Task: estimate the r2SCAN result for Pb2In2KRb (P4mm).
Answer: average imaginary part of the interband relative permittivity (800–2500 nm) 11